Simulation summary

We ran WC on PdAuIn8 (C222) and found that its calculated band-gap energy is 0.00 eV.
When Co9Cu (Amm2) is calculated with MACE-MPA-0 (machine-learned potential), the compression modulus is 186 GPa.